Calculations on Th2SnPbS6 [P-1] (2 + 2 superlattice) with HSE06 hybrid DFT yield an average distance from Pb to its 6 nearest neighbors of 2.964 angstrom.